First-principles data

BaCu₂SnS₄ [#5] / r2SCAN / elastic constant C44 18.3 GPa / elastic constant C55 12.3 GPa / elastic constant C66 26.4 GPa / elastic constant C15 -1.6 GPa / elastic constant C25 -4.5 GPa / elastic constant C35 -0.2 GPa
hexagonal YInO₃ [#185] / r2SCAN / elastic constant C11 230 GPa / elastic constant C12 121 GPa / elastic constant C13 115 GPa / elastic constant C33 271 GPa / elastic constant C44 71.6 GPa